Simulation summary

When the Zn(Pd) defect (4-fold site) in LaPd2Al2 in P4/nmm (1-in-16 replacement) is calculated with PET-MAD-S 1.6 (machine-learned potential), the substitution energy E_sub is 0.92 eV. When Pt substituting for Ge in MnCo2Ge in Fm-3m (1 in 8) is calculated with r2SCAN+rVV10, the substitution energy E_sub is 1.22 eV. When the Si(Mg) defect in geikielite (magnesium titanate) in R-3 (1-in-8 replacement) is calculated with HSE06, the substitution energy E_sub is 3.54 eV. When the Cl(Te) defect in ScTeS in Cmcm (1-in-12 replacement) is calculated with HSE06, the substitution energy E_sub is -1.74 eV. When the Sn(Si) defect (site 2 of 2) in HfSiC2 in P63mc (1-in-12 replacement) is calculated with PBEsol, the substitution energy E_sub is 1.18 eV. We ran r2SCAN on the Lu(Ca) defect in calcium hexafluoroplatinate in R-3 (1-in-4 replacement) (remark: doubtful) and found that its substitution energy E_sub is -0.82 eV. We ran r2SCAN+rVV10+SOC on the Te(Sb) defect in Cs2TlSb in Imm2 (1-in-9 replacement) (remark: doubtful: it includes the strain energy of another functional's geometry) and found that its substitution energy E_sub is -1.00 eV. When Sn substituting for Mg in Ba2MgPtO6 in Fm-3m (1 in 4) is calculated with r2SCAN+SOC, the substitution energy E_sub is 0.75 eV. When the S(O) defect (site 3 of 3) in tantalum pentoxide in Cmmm (1-in-30 replacement) is calculated with HSE06, the substitution energy E_sub is 4.15 eV. When the S(As) defect (next to 2 Cu and 2 Ge) in CuGe2As3 in Cm (1-in-15 replacement) is calculated with PET-OMAD-S (machine-learned potential), the substitution energy E_sub is -0.40 eV. When the I(Te) defect in V3Te in Pm-3n (1-in-8 replacement) is calculated with LDA (remark: doubtful: it includes the strain energy of another functional's geometry), the substitution energy E_sub is 1.62 eV. When the Y(W) defect in monoclinic tungsten diphosphide (1-in-12 replacement) is calculated with HSE06, the substitution energy E_sub is 0.42 eV. We ran HSE06 on the Hf(Nb) defect in fergusonite lanthanum niobate in C2/c (1-in-4 replacement) (remark: doubtful: the cell isn't fully relaxed) and found that its substitution energy E_sub is 1.35 eV. We ran r2SCAN on the N(S) defect in Cs2WSBr5 in I4mm (1-in-4 replacement) and found that its substitution energy E_sub is 0.49 eV. When the Ag(Pd) defect (13-fold site) in Pd3B in Pnma (1-in-24 replacement) is calculated with HSE06 (remark: doubtful: it includes the strain energy of another functional's geometry), the substitution energy E_sub is 0.86 eV. We ran r2SCAN+rVV10 on the Ba(Ca) defect in cubic inverse perovskite Ca3GeO (1-in-21 replacement) (remark: doubtful: it includes the strain energy of another functional's geometry) and found that its substitution energy E_sub is 1.02 eV. We ran PET-OMAD-S (machine-learned potential) on the Sn(Ga) defect (12-fold site) in AgGa6 in P4/mmm (1-in-24 replacement) and found that its substitution energy E_sub is 0.23 eV. We ran MACE-MPA-0 (machine-learned potential) on the Li(Ag) defect in SrAu2Ag2 in I4/mmm (1-in-10 replacement) and found that its substitution energy E_sub is -0.66 eV. We ran PBEsol on the Ru(Fe) defect in L12 Ni3Fe in Pm-3m (1-in-8 replacement) and found that its substitution energy E_sub is 0.99 eV. We ran HSE06 on the Bi(Sb) defect (next to 2 Mo, 3 Sb and 1 V) in VMoSb4 in Cm (1-in-24 replacement) and found that its substitution energy E_sub is 0.77 eV. We ran vdW-DF3-opt2 on Bi substituting for Te (site 2 of 4) in Cd4ZnSTe4 in Cm (1 in 12) (remark: doubtful: it includes the strain energy of another functional's geometry) and found that its substitution energy E_sub is 1.71 eV. When the Au(Ta) defect (site 1 of 2) in 6R-tantalum diselenide (1-in-8 replacement) is calculated with HSE06+D3(BJ) (remark: doubtful: it includes the strain energy of another functional's geometry), the substitution energy E_sub is 3.93 eV. When the Rb(Ba) defect (5-fold site) in Ba2YO3F in P4/nmm (1-in-8 replacement) is calculated with PET-OMat-S (machine-learned potential), the substitution energy E_sub is 3.40 eV. When the Ti(Ta) defect in Ta2NbN3 in P63/mmc (1-in-16 replacement) is calculated with PBEsol, the substitution energy E_sub is -0.98 eV.